Sr3Ni2Ir7 in R-3m, no. 166 by r2SCAN -> electrons per atom (filled shells, Ni 3d) 8.8, band centre from the Fermi level (filled shells, Ni 3d) -1.91 eV, electrons per atom (filled shells, Ir 5d) 8.1, band centre from the Fermi level (filled shells, Ir 5d) -2.66 eV
HfZr2TiN in P4/mmm by r2SCAN -> electrons per atom (filled shells, N 2p) 4.1, band centre from the Fermi level (filled shells, N 2p) -4.60 eV
BiGaCrO6 in P42nm, no. 102 by r2SCAN -> electrons per atom (filled shells, Bi 6s) 1.0, band centre from the valence band top (filled shells, Bi 6s) -9.49 eV, electrons per atom (filled shells, Bi 6p) 1.1, band centre from the valence band top (filled shells, Bi 6p) -4.78 eV, electrons per atom (filled shells, Ga 4s) 0.5, band centre from the valence band top (filled shells, Ga 4s) -6.43 eV
Pb2ZnCl6 in C2/c, no. 15 by r2SCAN+rVV10 -> electrons per atom (filled shells, Pb 6s) 2.0, band centre from the valence band top (filled shells, Pb 6s) -5.94 eV, electrons per atom (filled shells, Pb 6p) 1.2, electrons per atom (filled shells, Zn 3d) 10, band centre from the valence band top (filled shells, Zn 3d) -5.22 eV, electrons per atom (filled shells, Cl 3p) 5.5
Sr2AgGeSi2 in Fmmm by r2SCAN -> electrons per atom (filled shells, Si 3p) 3.4, band centre from the Fermi level (filled shells, Si 3p) -2.89 eV
CeFe4Sb12 skutterudite by r2SCAN -> electrons per atom (filled shells, Ce 5d) 2.2, band centre from the Fermi level (filled shells, Ce 5d) -3.35 eV, electrons per atom (filled shells, Ce 4f) 1.3, band centre from the Fermi level (filled shells, Ce 4f) -0.51 eV, electrons per atom (filled shells, Fe 3d) 7.1, band centre from the Fermi level (filled shells, Fe 3d) -1.42 eV
Pt3Ga7 in Im-3m, no. 229 by r2SCAN -> electrons per atom (filled shells, Pt 5d) 8.9, band centre from the Fermi level (filled shells, Pt 5d) -4.15 eV, electrons per atom (filled shells, Ga 4s) 1.2, band centre from the Fermi level (filled shells, Ga 4s) -6.21 eV, electrons per atom (filled shells, Ga 4p) 1.9, band centre from the Fermi level (filled shells, Ga 4p) -3.97 eV
Ba3Pd2Ga4 in P-6m2, no. 187 by r2SCAN -> electrons per atom (filled shells, Ga 4p) 2.5, band centre from the Fermi level (filled shells, Ga 4p) -2.00 eV
Ba2Cd3Bi4 in Cmce, no. 64 by r2SCAN+rVV10 -> electrons per atom (filled shells, Bi 6p) 4.3, band centre from the Fermi level (filled shells, Bi 6p) -2.00 eV
Nb5VSn2 in P-4m2, no. 115 by r2SCAN -> electrons per atom (filled shells, Nb 4d) 4.3, band centre from the Fermi level (filled shells, Nb 4d) -1.87 eV, electrons per atom (filled shells, V 3d) 3.8, band centre from the Fermi level (filled shells, V 3d) -1.41 eV, electrons per atom (filled shells, Sn 5s) 1.2, band centre from the Fermi level (filled shells, Sn 5s) -8.40 eV
Sr2Pt3Zn5 in Ibam, no. 72 by r2SCAN -> electrons per atom (filled shells, Pt 5d) 9.4, band centre from the Fermi level (filled shells, Pt 5d) -3.14 eV, electrons per atom (filled shells, Zn 3d) 10, band centre from the Fermi level (filled shells, Zn 3d) -7.40 eV
struvite-type TlMgAsO4·6H2O by r2SCAN+rVV10 -> electrons per atom (filled shells, As 4s) 0.5, band centre from the valence band top (filled shells, As 4s) -7.92 eV, electrons per atom (filled shells, As 4p) 1.2, band centre from the valence band top (filled shells, As 4p) -3.88 eV, electrons per atom (filled shells, O 2p) 5.0, band centre from the valence band top (filled shells, O 2p) -2.88 eV
La3PtAg2 in Cmmm by r2SCAN -> electrons per atom (filled shells, La 5d) 2.2, band centre from the Fermi level (filled shells, La 5d) -2.08 eV, electrons per atom (filled shells, La 4f) 0.2, band centre from the Fermi level (filled shells, La 4f) -1.93 eV, electrons per atom (filled shells, Pt 5d) 8.9, band centre from the Fermi level (filled shells, Pt 5d) -3.42 eV
Y6In2CO in Fm-3m, no. 225 by r2SCAN -> electrons per atom (filled shells, C 2p) 3.3, band centre from the Fermi level (filled shells, C 2p) -2.71 eV, electrons per atom (filled shells, O 2p) 4.9, band centre from the Fermi level (filled shells, O 2p) -6.21 eV
ErNi2Ge2 in I4/mmm by r2SCAN -> electrons per atom (filled shells, Er 5d) 2.2, band centre from the Fermi level (filled shells, Er 5d) -2.94 eV, electrons per atom (filled shells, Ni 3d) 8.9, band centre from the Fermi level (filled shells, Ni 3d) -2.13 eV, electrons per atom (filled shells, Ge 4s) 1.4, band centre from the Fermi level (filled shells, Ge 4s) -9.50 eV
cubic BaOsO3 by r2SCAN -> electrons per atom (filled shells, Ba 5p) 5.9, band centre from the Fermi level (filled shells, Ba 5p) -12.77 eV, electrons per atom (filled shells, Os 5d) 5.7, band centre from the Fermi level (filled shells, Os 5d) -4.24 eV, electrons per atom (filled shells, O 2p) 5.0, band centre from the Fermi level (filled shells, O 2p) -5.11 eV